Computed values

abstraction reaction RuOF₄ + GeH₃ → RuOF₃ + GeH₃F in the gas phase by PBE0-D3(BJ) on a saddle from the learned potential OrbMol-v2 (remark: not checked against measurements; DFT didn't confirm this saddle) => transition-state electronic energy relative to the separated reactants (doublet path) -234.3 kJ/mol